{"compound": "sinoite (N2OSi2)", "system": "Ni at the Si position, spin-polarized, total moment 4 μB at charge state 0 and 3 μB at charge state -1", "method": "DFT-r2SCAN", "remark": "the spin is unsure; such values missed their lab check", "PL FWHM (0 K, electron capture, initial charge 0) [eV]": 0.55}
{"compound": "zinc-blende AlAs", "space_group": "F-43m", "system": "Al antisite on the As site, spin-polarized, total moment 0 μB at charge state +4 and 1 μB at charge state +3", "method": "DFT-HSE06", "remark": "one charge is never the lowest (negative U); such values missed their lab check", "PL FWHM (0 K, electron capture, initial charge +4) [eV]": 0.21}
{"compound": "wurtzite GaN", "space_group": "P6_3mc", "system": "H interstitial neighboring In at the Ga position, total magnetization (μB): 1 for q = 0, 0 for q = -1, metastable minimum for q = 0", "method": "HISS", "remark": "one charge is never the lowest (negative U); the pair isn't bound at some charges; such values missed their lab check", "0 K emission peak width (FWHM) for capture of a VBM hole by the -1 charge state [eV]": 0.45}
{"compound": "c-Si", "system": "substitutional N atom neighboring a substitutional Ge atom, spin-polarized, total moment 1 μB at charge state 0 and 0 μB at charge state -1", "method": "DFT-HSE06", "remark": "such values missed their lab check", "0 K emission peak width (FWHM) for capture of a VBM hole by the -1 charge state [eV]": 0.18}
{"compound": "diamond-cubic Ge", "space_group": "Fd-3m", "system": "P on Ge's site next to P on Ge's site, net spin 1 μB at charge +1 and 0 μB at charge 0", "method": "DFT-HSE06", "remark": "the pair isn't bound at some charges; such values missed their lab check", "PL FWHM (0 K, electron capture, initial charge +1) [eV]": 0.11, "0 K emission peak width (FWHM) for capture of a VBM hole by the 0 charge state [eV]": 0.11}
{"compound": "ordered Hf0.5Zr0.5O2", "space_group": "Pc", "system": "Sb at the Hf position, total magnetization (μB): 1 for q = -2, 0 for q = -3, metastable minimum for q = -3", "method": "HISS", "remark": "one charge is never the lowest (negative U); the same atoms are lower as another defect; the host also self-traps holes; such values missed their lab check", "0 K emission peak width (FWHM) for capture of a VBM hole by the -3 charge state [eV]": 0.44}
{"compound": "4H-CSi", "space_group": "P6_3mc", "system": "C self-interstitial neighboring Sc at the Si position, k configuration on the Si sublattice, M(q = -1) = 0 μ_B, M(q = -2) = 1 μ_B", "method": "DFT-r2SCAN", "remark": "such values missed their lab check", "0 K emission peak width (FWHM) for capture of a VBM hole by the -2 charge state [eV]": 0.39}
{"compound": "zinc-blende Si0.5Ge0.5", "system": "Si vacancy neighboring P at the Si position, ordered alloy, total magnetic moment 1 μB for q = -2 and 0 μB for q = -3", "method": "DFT-HSE06", "remark": "the same atoms are lower as another defect; such values missed their lab check", "0 K emission peak width (FWHM) for capture of a VBM hole by the -3 charge state [eV]": 0.08}
{"compound": "wurtzite AlN", "space_group": "P6_3mc", "system": "W at the Al position, spin-polarized, total moment 1 μB at charge state +2 and 2 μB at charge state +1", "method": "DFT-HSE06", "remark": "such values missed their lab check", "PL FWHM (0 K, electron capture, initial charge +2) [eV]": 0.51, "0 K emission peak width (FWHM) for capture of a VBM hole by the +1 charge state [eV]": 0.50}
{"compound": "monoclinic O2Zr", "space_group": "P2_1/c", "system": "Pb at the Zr position, spin-polarized, total moment 1 μB at charge state -1 and 0 μB at charge state -2", "method": "HISS", "remark": "one charge is never the lowest (negative U); such values missed their lab check", "PL FWHM (0 K, electron capture, initial charge -1) [eV]": 0.61}
{"compound": "beta-N4Si3", "system": "H interstitial neighboring a N vacancy, on N bonded to 3 Si at 1.73 Å on average, magnetization 0 μB per cell at charge 0 and 1 μB per cell at charge -1, not the lowest-energy form at charge -1", "method": "DFT-r2SCAN", "remark": "one charge is never the lowest (negative U); such values missed their lab check", "0 K emission peak width (FWHM) for capture of a VBM hole by the -1 charge state [eV]": 0.55}
{"compound": "monoclinic HfO2", "space_group": "P2_1/c", "system": "Si at the Hf position neighboring Nb at the Hf position, spin-polarized, total moment 0 μB at charge state +1 and 1 μB at charge state 0", "method": "DFT-HSE06", "remark": "the host also self-traps holes; such values missed their lab check", "0 K emission peak width (FWHM) for capture of a VBM hole by the 0 charge state [eV]": 0.56}
{"compound": "cubic TeZn", "system": "Fe at the Zn position, spin-polarized, total moment 4 μB at charge state 0 and 3 μB at charge state -1", "method": "DFT-r2SCAN", "remark": "such values missed their lab check", "PL FWHM (0 K, electron capture, initial charge 0) [eV]": 0.11, "0 K emission peak width (FWHM) for capture of a VBM hole by the -1 charge state [eV]": 0.11}
{"compound": "cubic O3Y2", "space_group": "Ia-3", "system": "vanadium at the Y position, Y site surrounded by 6 O atoms averaging 2.28 Å away, m_tot(q = +2) = 0 μB, m_tot(q = +1) = 1 μB", "method": "DD-r2SCAN", "remark": "the host also self-traps holes; such values missed their lab check", "0 K emission peak width (FWHM) for capture of a VBM hole by the +1 charge state [eV]": 0.49}
{"compound": "alpha-Al2O3", "space_group": "R-3c", "system": "C on Al's site next to a vacancy of O, net spin 0 μB at charge +1 and 1 μB at charge 0, in a metastable form at charge 0", "method": "DFT-HSE06", "remark": "one charge is never the lowest (negative U); such values missed their lab check", "PL FWHM (0 K, electron capture, initial charge +1) [eV]": 0.82, "0 K emission peak width (FWHM) for capture of a VBM hole by the 0 charge state [eV]": 0.84}
{"compound": "sphalerite (SZn)", "system": "Pb at the Zn position, spin-polarized, total moment 0 μB at charge state +2 and 1 μB at charge state +1", "method": "DFT-r2SCAN", "remark": "such values missed their lab check", "PL FWHM (0 K, electron capture, initial charge +2) [eV]": 0.32}
{"compound": "ZB AsGa", "system": "As vacancy neighboring O at the As position, spin-polarized, total moment 0 μB at charge state 0 and 1 μB at charge state -1", "method": "HISS", "remark": "one charge is never the lowest (negative U); the same atoms are lower as another defect; such values missed their lab check", "0 K emission peak width (FWHM) for capture of a VBM hole by the -1 charge state [eV]": 0.18}
{"compound": "beta-Ga2O3", "space_group": "C2/m", "system": "Al on Ga's site next to a vacancy of O, on the O site with 3 Ga neighbours at a mean 1.91 Å and the Ga site with 6 O neighbours at a mean 2.00 Å, net spin 0 μB at charge +2 and 1 μB at charge +1, in a metastable form at charge +2", "method": "DFT-HSE06", "remark": "one charge is never the lowest (negative U); the pair isn't bound at some charges; one vibration describes it poorly; the host also self-traps holes; such values missed their lab check", "0 K emission peak width (FWHM) for capture of a VBM hole by the +1 charge state [eV]": 0.49}
{"compound": "rutile O2Ti", "space_group": "P4_2/mnm", "system": "Fe at the Ti position, spin-polarized, total moment 5 μB at charge state -1 and 4 μB at charge state -2", "method": "DFT-HSE06", "remark": "depends on the cell's size; the host also self-traps holes; such values missed their lab check", "0 K emission peak width (FWHM) for capture of a VBM hole by the -2 charge state [eV]": 0.47}
{"compound": "wurtzite BeO", "space_group": "P6_3mc", "system": "O vacancy, spin-polarized, total moment 0 μB at charge state 0 and 1 μB at charge state -1", "method": "DD-r2SCAN", "remark": "one charge is never the lowest (negative U); such values missed their lab check", "0 K emission peak width (FWHM) for capture of a VBM hole by the -1 charge state [eV]": 0.93}
{"compound": "c-In2O3", "system": "Ru at the In position, In site surrounded by 6 O atoms averaging 2.18 Å away, m_tot(q = +1) = 2 μB, m_tot(q = 0) = 1 μB", "method": "DFT-r2SCAN", "remark": "one charge would lose its carrier to a band; the host also self-traps holes; such values missed their lab check", "0 K emission peak width (FWHM) for capture of a VBM hole by the 0 charge state [eV]": 0.42}
{"compound": "rutile GeO2", "space_group": "P4_2/mnm", "system": "Fe at the Ge position, total magnetization (μB): 4 for q = 0, 5 for q = -1, metastable minimum for q = 0", "method": "DD-r2SCAN", "remark": "such values missed their lab check", "PL FWHM (0 K, electron capture, initial charge 0) [eV]": 0.71}
{"compound": "hafnon (HfO4Si)", "system": "Ti at the Hf position, spin-polarized, total moment 1 μB at charge state -1 and 2 μB at charge state -2", "method": "DD-r2SCAN", "remark": "such values missed their lab check", "0 K emission peak width (FWHM) for capture of a VBM hole by the -2 charge state [eV]": 0.58}
{"compound": "GaInO4Zn", "space_group": "P2/m", "system": "H interstitial neighboring N at the O position, cation-ordered structure, O site coordinated by 2 Ga + 2 Zn, average distance 2.03 Å, total magnetic moment 1 μB for q = +3 and 0 μB for q = +2, metastable configuration for q = +2", "method": "HISS", "remark": "one charge is never the lowest (negative U); the pair isn't bound at some charges; such values missed their lab check", "PL FWHM (0 K, electron capture, initial charge +3) [eV]": 0.53}